Computed values

r²SCAN+rVV10 shifted to the HSE06 gap run on monoclinic RbNpCl4 (space group #15) finished: refractive index along the c axis at 589 nm = 0.59, index of refraction for 589 nm light polarized perpendicular to the bc-plane = 1.76, refractive index along the b axis at 589 nm = 1.77
r²SCAN shifted to the HSE06 gap run on trigonal BaThV2O8 (space group #164) finished: ordinary-ray index of refraction at a wavelength of 589 nm = 1.89, refractive index along the c axis at 589 nm = 1.97
r²SCAN shifted to the HSE06 gap run on Ba2PN3 (space group P-1) finished: real part of the refractive index at 589 nm with the electric field 3° off the a axis = 2.19, 589 nm refractive index for polarization 32° off the c-axis = 2.32, refractive index at 589 nm for light polarized at 33° to b = 2.43
r²SCAN+rVV10 shifted to the HSE06 gap run on monoclinic PbPaCl6 (space group #12) finished: refractive index along the b axis at 589 nm = 1.79, 589 nm refractive index for polarization 23° off the c-axis = 1.85, real part of the refractive index at 589 nm with the electric field 38° off the a axis = 1.88
r²SCAN+rVV10 shifted to the HSE06 gap run on monoclinic TcICl3 (space group #9) finished: refractive index at 589 nm for light polarized at 56° to b = 2.81, refractive index at 589 nm for light polarized at 40° to b = 2.90, real part of the refractive index at 589 nm with the electric field 18° off the a axis = 3.33
r²SCAN shifted to the HSE06 gap run on trigonal Pr2O2Se (space group #164) finished: ordinary-ray index of refraction at a wavelength of 589 nm = 2.32, refractive index along the c axis at 589 nm = 2.36
r²SCAN+rVV10 shifted to the HSE06 gap run on orthorhombic Ag2HgSeCl2 (space group #36) finished: n (E ∥ a, λ = 589 nm) = 2.36, refractive index along the b axis at 589 nm = 2.49, refractive index along the c axis at 589 nm = 2.46
r²SCAN shifted to the HSE06 gap run on monoclinic Rb3K2NpO6 (space group #12) finished: n (E ∥ a, λ = 589 nm) = 1.84, refractive index along the b axis at 589 nm = 1.84, index of refraction at 589 nm for light polarized perpendicular to the ab-plane = 1.86